formula & space group & system & theory & result & expt. \\
\hline
Li2SiTeO6 & P-31c & - & DFT (r2SCAN) & calculated min. direct gap 4.33 eV & - \\
CoIn$_{2}$ & Fddd & - & DFT (PBE) & mass per unit volume 8.55 g cm⁻³; energy relative to competing phases 51 meV atom⁻¹; cohesive energy of the solid 3.18 eV/atom; density of states at the Fermi level 0.88 per eV per atom & density = 8.68 g/cm³ (CuMg2 type) \\
BaLu$_{2}$F$_{8}$ & C2/c & - & PBE0 & calculated band-gap energy 9.59 eV & - \\
Rb$_{2}$MnClF$_{4}$ & P4/mmm & - & r2SCAN+U & mass per unit volume 2.84 g cm⁻³; energy relative to competing phases 123 meV atom⁻¹ & - \\
FeHfO$_{3}$ & Pnma & - & r2SCAN+U & maximum on-site magnetic moment 3.41 μB; magnetisation μ$_{0M}$ 0.00 T; min(E$_{non}$-FM) − E$_{FM}$ -21 meV per magnetic atom & - \\
CaU2N4 & P4/mmm & - & DFT (r2SCAN) & maximum on-site magnetic moment 0.85 μB; magnetisation μ$_{0M}$ 0.00 T; min(E$_{non}$-FM) − E$_{FM}$ -111 meV per magnetic atom & - \\
Ta3V2Si3C & P63/mcm & - & DFT (PBE) & mass per unit volume 10.10 g cm⁻³; energy relative to competing phases -62 meV atom⁻¹; cohesive energy of the solid 6.95 eV/atom; density of states at the Fermi level 0.55 per eV per atom & - \\
K$_{2}$ZnBi$_{2}$ & Ibam & - & r2SCAN+rVV10 & formation enthalpy -0.22 eV/atom & - \\
GaAl3Te6 & P1 & - & DFT (r2SCAN) & formation enthalpy -0.51 eV/atom & - \\
Sr$_{2}$Au$_{3}$Cd$_{14}$ & R$\bar{3}$m & - & DFT (r2SCAN) & mass per unit volume 9.10 g cm⁻³; energy relative to competing phases -3 meV atom⁻¹; cohesive energy of the solid 1.79 eV/atom; density of states at the Fermi level 0.33 per eV per atom & - \\
Fe(OH)2F & C2 & double counting: following, kelvin: 600 & PBEsol+DMFT at 600 K & spectral weight on magnetic ions normalised to the total at the poorer edge of the DMFT energy gap, assigned 0 if there is no gap or a broad band sets it 42 % & - \\
Li$_{7}$Lu$_{7}$Cd$_{2}$O$_{16}$ & Cm & - & hybrid DFT (HSE06) & formation enthalpy -2.75 eV/atom & - \\